Calculated properties

- 2H-tungsten(IV) selenide [P63/mmc, #194]: r2SCAN+rVV10 r.m.s. amplitude of thermal vibration of W along the c-axis at T = 298 K 0.064 Å, r.m.s. amplitude of thermal vibration of W transverse to the c-axis at T = 298 K 0.066 Å, r.m.s. amplitude of thermal vibration of Se along the c-axis at T = 298 K 0.069 Å, r.m.s. amplitude of thermal vibration of Se transverse to the c-axis at T = 298 K 0.074 Å
- Pb3(PO4)2 [C2/c]: DFT (r2SCAN) root-mean-square displacement of lead atoms along a at 298 K 0.119 Å, √⟨u_b²⟩ of Pb at 298 K 0.119 Å, r.m.s. amplitude of thermal vibration of Pb along the c-axis at T = 298 K 0.129 Å, root-mean-square displacement of phosphorus atoms along a at 298 K 0.112 Å, √⟨u_b²⟩ of P at 298 K 0.094 Å, r.m.s. amplitude of thermal vibration of P along the c-axis at T = 298 K 0.092 Å
- Ag3TaSe2S2 [Cmm2, #35]: r2SCAN+rVV10 root-mean-square displacement of silver atoms along a at 298 K 0.190 Å, √⟨u_b²⟩ of Ag at 298 K 0.191 Å, r.m.s. amplitude of thermal vibration of Ag along the c-axis at T = 298 K 0.192 Å, root-mean-square displacement of tantalum atoms along a at 298 K 0.113 Å, √⟨u_b²⟩ of Ta at 298 K 0.110 Å, r.m.s. amplitude of thermal vibration of Ta along the c-axis at T = 298 K 0.113 Å
- Y4AgBiS8 [R3m, #160]: r2SCAN+rVV10 r.m.s. amplitude of thermal vibration of Ag along the c-axis at T = 298 K 0.133 Å, r.m.s. amplitude of thermal vibration of Ag transverse to the c-axis at T = 298 K 0.156 Å, r.m.s. amplitude of thermal vibration of Y along the c-axis at T = 298 K 0.110 Å, r.m.s. amplitude of thermal vibration of Y transverse to the c-axis at T = 298 K 0.104 Å, r.m.s. amplitude of thermal vibration of Bi along the c-axis at T = 298 K 0.096 Å, r.m.s. amplitude of thermal vibration of Bi transverse to the c-axis at T = 298 K 0.116 Å
- Sr3Al2P4 [C2/c]: DFT (r2SCAN) root-mean-square displacement of phosphorus atoms along a at 298 K 0.089 Å, √⟨u_b²⟩ of P at 298 K 0.082 Å, r.m.s. amplitude of thermal vibration of P along the c-axis at T = 298 K 0.099 Å
- SrRhRuO6 [P312]: DFT (r2SCAN) r.m.s. amplitude of thermal vibration of O along the c-axis at T = 298 K 0.105 Å, r.m.s. amplitude of thermal vibration of O transverse to the c-axis at T = 298 K 0.093 Å
- Y2CoTiO6 [P21/c, #14]: r2SCAN+U root-mean-square displacement of yttrium atoms along a at 298 K 0.072 Å, √⟨u_b²⟩ of Y at 298 K 0.064 Å, r.m.s. amplitude of thermal vibration of Y along the c-axis at T = 298 K 0.074 Å, root-mean-square displacement of cobalt atoms along a at 298 K 0.066 Å, √⟨u_b²⟩ of Co at 298 K 0.066 Å, r.m.s. amplitude of thermal vibration of Co along the c-axis at T = 298 K 0.064 Å
- K2NiAs2 [Cmcm, #63]: r2SCAN+rVV10 root-mean-square displacement of potassium atoms along a at 298 K 0.153 Å, √⟨u_b²⟩ of K at 298 K 0.163 Å, r.m.s. amplitude of thermal vibration of K along the c-axis at T = 298 K 0.141 Å, root-mean-square displacement of nickel atoms along a at 298 K 0.157 Å, √⟨u_b²⟩ of Ni at 298 K 0.114 Å, r.m.s. amplitude of thermal vibration of Ni along the c-axis at T = 298 K 0.107 Å
- Nd2NiMnO6 [P21/c]: r2SCAN+U root-mean-square displacement of neodymium atoms along a at 298 K 0.068 Å, √⟨u_b²⟩ of Nd at 298 K 0.069 Å, r.m.s. amplitude of thermal vibration of Nd along the c-axis at T = 298 K 0.065 Å, root-mean-square displacement of nickel atoms along a at 298 K 0.060 Å, √⟨u_b²⟩ of Ni at 298 K 0.061 Å, r.m.s. amplitude of thermal vibration of Ni along the c-axis at T = 298 K 0.059 Å
- Sr3Ga3Ge2NbO14 [P321, #150]: DFT (r2SCAN) r.m.s. amplitude of thermal vibration of Sr along the c-axis at T = 298 K 0.085 Å, r.m.s. amplitude of thermal vibration of Sr transverse to the c-axis at T = 298 K 0.089 Å, r.m.s. amplitude of thermal vibration of Ga along the c-axis at T = 298 K 0.072 Å, r.m.s. amplitude of thermal vibration of Ga transverse to the c-axis at T = 298 K 0.078 Å, r.m.s. amplitude of thermal vibration of Ge along the c-axis at T = 298 K 0.072 Å, r.m.s. amplitude of thermal vibration of Ge transverse to the c-axis at T = 298 K 0.076 Å
- layered perovskite dirubidium manganese tetrafluoride: r2SCAN+U r.m.s. amplitude of thermal vibration of Rb along the c-axis at T = 298 K 0.115 Å, r.m.s. amplitude of thermal vibration of Rb transverse to the c-axis at T = 298 K 0.133 Å, r.m.s. amplitude of thermal vibration of Mn along the c-axis at T = 298 K 0.102 Å, r.m.s. amplitude of thermal vibration of Mn transverse to the c-axis at T = 298 K 0.088 Å, r.m.s. amplitude of thermal vibration of F along the c-axis at T = 298 K 0.131 Å, r.m.s. amplitude of thermal vibration of F transverse to the c-axis at T = 298 K 0.140 Å
- La2AgS4 [P21/c, #14]: DFT (r2SCAN) root-mean-square displacement of sulfur atoms along a at 298 K 0.103 Å, √⟨u_b²⟩ of S at 298 K 0.107 Å, r.m.s. amplitude of thermal vibration of S along the c-axis at T = 298 K 0.111 Å
- dichlorobis(hydrazine)manganese(II) [C2/m, #12]: r2SCAN+rVV10 root-mean-square displacement of manganese atoms along a at 298 K 0.139 Å, √⟨u_b²⟩ of Mn at 298 K 0.137 Å, r.m.s. amplitude of thermal vibration of Mn along the c-axis at T = 298 K 0.108 Å, root-mean-square displacement of nitrogen atoms along a at 298 K 0.149 Å, √⟨u_b²⟩ of N at 298 K 0.137 Å, r.m.s. amplitude of thermal vibration of N along the c-axis at T = 298 K 0.119 Å
- ZrNb2C2 [Immm, #71]: DFT (r2SCAN) root-mean-square displacement of zirconium atoms along a at 298 K 0.050 Å, √⟨u_b²⟩ of Zr at 298 K 0.078 Å, r.m.s. amplitude of thermal vibration of Zr along the c-axis at T = 298 K 0.050 Å, root-mean-square displacement of niobium atoms along a at 298 K 0.049 Å, √⟨u_b²⟩ of Nb at 298 K 0.048 Å, r.m.s. amplitude of thermal vibration of Nb along the c-axis at T = 298 K 0.054 Å
- cesium europium tribromide [Pnma, #62]: r2SCAN+rVV10 root-mean-square displacement of bromine atoms along a at 298 K 0.212 Å, √⟨u_b²⟩ of Br at 298 K 0.207 Å, r.m.s. amplitude of thermal vibration of Br along the c-axis at T = 298 K 0.223 Å
- Rb2Zn(H2P2O7)2·2H2O [P-1]: DFT (r2SCAN) root-mean-square displacement of rubidium atoms along a at 298 K 0.163 Å, √⟨u_b²⟩ of Rb at 298 K 0.164 Å, r.m.s. amplitude of thermal vibration of Rb along the c-axis at T = 298 K 0.149 Å, root-mean-square displacement of zinc atoms along a at 298 K 0.115 Å, √⟨u_b²⟩ of Zn at 298 K 0.116 Å, r.m.s. amplitude of thermal vibration of Zn along the c-axis at T = 298 K 0.110 Å
- La3MgBi5 [P63/mcm, #193]: r2SCAN+rVV10 r.m.s. amplitude of thermal vibration of La along the c-axis at T = 298 K 0.102 Å, r.m.s. amplitude of thermal vibration of La transverse to the c-axis at T = 298 K 0.116 Å, r.m.s. amplitude of thermal vibration of Mg along the c-axis at T = 298 K 0.112 Å, r.m.s. amplitude of thermal vibration of Mg transverse to the c-axis at T = 298 K 0.142 Å, r.m.s. amplitude of thermal vibration of Bi along the c-axis at T = 298 K 0.106 Å, r.m.s. amplitude of thermal vibration of Bi transverse to the c-axis at T = 298 K 0.114 Å
- SmCuO2 [R-3m]: DFT (r2SCAN) r.m.s. amplitude of thermal vibration of Sm along the c-axis at T = 298 K 0.137 Å, r.m.s. amplitude of thermal vibration of Sm transverse to the c-axis at T = 298 K 0.070 Å, r.m.s. amplitude of thermal vibration of Cu along the c-axis at T = 298 K 0.083 Å, r.m.s. amplitude of thermal vibration of Cu transverse to the c-axis at T = 298 K 0.132 Å, r.m.s. amplitude of thermal vibration of O along the c-axis at T = 298 K 0.087 Å, r.m.s. amplitude of thermal vibration of O transverse to the c-axis at T = 298 K 0.098 Å
- double perovskite La2FeCrO6 [P21/c, #14]: r2SCAN+U root-mean-square displacement of chromium atoms along a at 298 K 0.055 Å, √⟨u_b²⟩ of Cr at 298 K 0.055 Å, r.m.s. amplitude of thermal vibration of Cr along the c-axis at T = 298 K 0.055 Å, root-mean-square displacement of oxygen atoms along a at 298 K 0.079 Å, √⟨u_b²⟩ of O at 298 K 0.084 Å, r.m.s. amplitude of thermal vibration of O along the c-axis at T = 298 K 0.080 Å
- MgFeIrO6 [P-31c]: r2SCAN+U r.m.s. amplitude of thermal vibration of O along the c-axis at T = 298 K 0.076 Å, r.m.s. amplitude of thermal vibration of O transverse to the c-axis at T = 298 K 0.073 Å
- Tb3CuSiS7 [P63]: DFT (r2SCAN) r.m.s. amplitude of thermal vibration of Tb along the c-axis at T = 298 K 0.089 Å, r.m.s. amplitude of thermal vibration of Tb transverse to the c-axis at T = 298 K 0.082 Å, r.m.s. amplitude of thermal vibration of Cu along the c-axis at T = 298 K 0.129 Å, r.m.s. amplitude of thermal vibration of Cu transverse to the c-axis at T = 298 K 0.087 Å, r.m.s. amplitude of thermal vibration of Si along the c-axis at T = 298 K 0.072 Å, r.m.s. amplitude of thermal vibration of Si transverse to the c-axis at T = 298 K 0.081 Å
- Ba2Mg2CuP3 [P63/mmc]: DFT (r2SCAN) r.m.s. amplitude of thermal vibration of P along the c-axis at T = 298 K 0.090 Å, r.m.s. amplitude of thermal vibration of P transverse to the c-axis at T = 298 K 0.085 Å
- Ca3AsN [Pnma, #62]: DFT (r2SCAN) root-mean-square displacement of calcium atoms along a at 298 K 0.109 Å, √⟨u_b²⟩ of Ca at 298 K 0.109 Å, r.m.s. amplitude of thermal vibration of Ca along the c-axis at T = 298 K 0.107 Å, root-mean-square displacement of arsenic atoms along a at 298 K 0.105 Å, √⟨u_b²⟩ of As at 298 K 0.098 Å, r.m.s. amplitude of thermal vibration of As along the c-axis at T = 298 K 0.104 Å
- Cu2MgCr4S8 [R-3m, #166]: DFT (r2SCAN) r.m.s. amplitude of thermal vibration of S along the c-axis at T = 298 K 0.075 Å, r.m.s. amplitude of thermal vibration of S transverse to the c-axis at T = 298 K 0.076 Å
- Th(SO4)(OH)2 [Pnma, #62]: DFT (r2SCAN) root-mean-square displacement of thorium atoms along a at 298 K 0.085 Å, √⟨u_b²⟩ of Th at 298 K 0.075 Å, r.m.s. amplitude of thermal vibration of Th along the c-axis at T = 298 K 0.080 Å, root-mean-square displacement of hydrogen atoms along a at 298 K 0.156 Å, √⟨u_b²⟩ of H at 298 K 0.215 Å, r.m.s. amplitude of thermal vibration of H along the c-axis at T = 298 K 0.222 Å
- Cs3AuSi4 [Pmmn, #59]: DFT (r2SCAN) root-mean-square displacement of cesium atoms along a at 298 K 0.183 Å, √⟨u_b²⟩ of Cs at 298 K 0.207 Å, r.m.s. amplitude of thermal vibration of Cs along the c-axis at T = 298 K 0.173 Å, root-mean-square displacement of gold atoms along a at 298 K 0.144 Å, √⟨u_b²⟩ of Au at 298 K 0.144 Å, r.m.s. amplitude of thermal vibration of Au along the c-axis at T = 298 K 0.099 Å